Computed values

magnesium scandium boride (MgSc2B6) (P6/mmm), (10-10) facet, 4.7-Å-thick slab by r²SCAN → D(E) averaged from about 0.2 eV below to about 0.2 eV above E_F 0.456 states/eV per atom
titanium nickel silicide (TiNi2Si3) (I4/mmm), (101) facet, 7.3-Å-thick slab by optPBE-vdW → D(E) averaged from about 0.2 eV below to about 0.2 eV above E_F 0.512 states/eV per atom
magnesium rhodium tin germanide (Mg4Rh2SnGe) (P-6m2), (11-20) facet, 11.0-Å-thick slab by AM05 → D(E) averaged from about 0.2 eV below to about 0.2 eV above E_F 0.441 states/eV per atom
TaFeGe (P-62m), (10-10) surface, 21.4 Å film by r²SCAN → D(E) averaged from about 0.2 eV below to about 0.2 eV above E_F 0.597 states/eV per atom, spin polarisation of the electronic states near the Fermi level -7.14 %, highest spin magnetic moment among all atomic sites 2.876 Bohr magnetons